We ran HSE06 on a silicon vacancy near the interface of HfO₂/SiO₂ on the (110) surface of Si (0.6 Å into the Si from interface 4, the lower (110) face of Si against SiO2, at a site bonded to 1 O + 3 Si) (remark: one site in one model; one charge is only metastable; the defect moves or rebonds away from this site; includes a wider rearrangement of the stack; not converged with the cell's size; this method missed its lab check; includes rebonding) and found that its vertical transition level relative to the Si valence band maximum, q = -2 → -1 is 0.80 eV, its relaxation energy after the vertical transition from charge -2 to -1 is 0.34 eV and its ΔQ between the relaxed geometries of charge states -1 and -2 is 16.2 amu^½ Å.
When interstitial H near the Si(111)/Si₃N₄ interface (5.8 Å into the Si from interface 1, bonded to 2 Si at charge +1, bonded to 1 Si at charge -1) is calculated with HSE06 (remark: one site in one model; a metastable level; this method missed its lab check), the vertical transition level relative to the Si valence band maximum, q = 0 → +1 is 0.82 eV, the relaxation energy after the vertical transition from charge 0 to +1 is 0.09 eV and the ΔQ between the relaxed geometries of charge states +1 and 0 is 1.0 amu^½ Å.